ZrVSi2O7 (C2), neutral zirconium interstitial, 33-atom cell, from the pure elements by DFT-PBEsol => formation energy 2.85 eV